Simulation summary

Within PBEsol, PbGeSSe (Pmc2_1, orthorhombic) is found to have a formation energy of -0.40 eV/atom.
sodium lanthanum titanate (P4/mmm, tetragonal) was studied in r2SCAN (remark: doubtful: it includes the strain energy of another functional's geometry), where its formation energy equals -3.38 eV/atom.
ordered In0.6Ga0.4Sb0.8As0.2 (Imm2, orthorhombic) was studied in PBE (remark: doubtful: it includes the strain energy of another functional's geometry), where its formation energy equals -0.11 eV/atom.
Ni6PtMn (P4/mmm, tetragonal) was studied in PET-OMat-S (machine-learned potential), where its formation energy equals -0.09 eV/atom.